DFT results

With PET-MAD-S 1.6 (machine-learned potential), we obtain for a substitutional yttrium impurity at the zirconium site in c-N4Zr3 (1 out of 12) a substitution energy of 0.94 eV.
Calculations on the (100) face of HfMgZn (P4/nmm, no. 129) (8.0 Å thick film) with BEEF-vdW yield a density of states within about 0.2 eV of the Fermi level of 0.735 states/eV per atom.
Calculations on the (010) face of N3WY (Pmc21, no. 26) (5.9 Å thick film) with hybrid DFT (HSE06) yield a mean distance to the nearest neighbour of 1.929 Å, a distance between the film's outermost nuclei of 4.670 Å and a shortest distance between two atoms of 1.780 Å.
Calculations on neutral silver on the calcium site in Ag4CaLaMg2 (R-3m, no. 166) (32-atom cell, μi = μi(pure element)) with DFT (r2SCAN) yield a formation energy of 0.89 eV.
With r²SCAN+SOC, we obtain for a neutral Pt-on-Hf antisite in HfPtNiZn (F-43m) (32-atom cell, from the pure elements) a formation energy of 1.77 eV.
Calculations on a substitutional gold impurity at the beryllium site in zinc-blende BeS (1 out of 16) with hybrid DFT (HSE06) yield a calculated widest gap near the Fermi level of 3.539 eV and a calculated gap between filled and empty levels of 0.000 eV. Experiment gives undoped BeS (F-43m) a band gap of 5.5 eV.
With LAK, we obtain for SrCu2O3 (P2/m) a calculated band gap of 0.00 eV.
Calculations on the (010) face of BaBiCuSe3 (P21/m, no. 11) (8.3 Å thick film) with MACE-MPA-0+D3(BJ) (machine-learned potential) yield a surface energy of 0.61 J/m².